Calculated properties

[r2SCAN+U] Ta3V5O15 in P-1: modulus of rigidity (G) = 91 GPa, Young's modulus (Y) = 237 GPa
[r2SCAN meta-GGA] Ac5HgCI in I4mm, No. 107 (remark: the magnetic order is undecided): total magnetic moment per atom = 0.08 μB per atom
[r2SCAN meta-GGA] ZnAlON in I212121, (110) surface (remark: may be polar): γ_surf = 2.12 J/m^2
[Boltzmann equation in r2SCAN+rVV10] PtGeIrAsS2 in Pc, No. 7, temperature: 300, grain: 20: isotropic average of the lattice thermal conductivity tensor at 300 K (Boltzmann transport, r2SCAN meta-GGA) = 27.20 W/(m·K), smallest principal value of the lattice thermal conductivity tensor at 300 K from the Boltzmann transport equation with r²SCAN = 25.64 W/(m·K), κL,max/κL,min at 300 K (r2SCAN, BTE) = 1.13, r2SCAN BTE mode-averaged phonon linewidth normalized by frequency at 300 K = 0.24 %, fraction of the phonon thermal conductivity carried by interband tunneling at 300 K (r2SCAN BTE) = 0.18 %, r²SCAN+rVV10 κl,avg at T = 300 K and grain size d = 20 nm = 4.23 W/(m·K)
[a thermal average over PBEsol's bands (fitted to HSE06's, with spin-orbit coupling)] LuAuSi in F-43m, No. 216, carriers: holes: conductivity effective mass of holes from the HSE06 band structure = 0.312 m_e
[HSE06 hybrid DFT] Mg2GeS4 in Cmcm: calculated E_gap = 3.57 eV
[r2SCAN+rVV10] GaAlSi6As2 in R3m: total magnetic moment per atom = 0.00 μB per atom
[r2SCAN meta-GGA] MnCoAl2 in I4/mmm, No. 139: cell volume per atom = 12.5 Å³ per atom
[r2SCAN+rVV10] Nb3TeBr3Cl4 in P3m1, No. 156: cell volume per atom = 26.0 Å³ per atom
[r2SCAN meta-GGA] Cs2Hg3SiTe6 in C2/c, No. 15, (110) slab: γ_surf = 0.17 J/m^2
[r2SCAN meta-GGA] Ca2TaNbN4 in P2/m, No. 10, (111) slab: γ_surf = 0.98 J/m^2
[anisotropic Eliashberg theory in PBEsol] Ti2Nb2C3Cl2 in P-3m1: critical temperature within the anisotropic Migdal–Eliashberg formalism = 1.8 K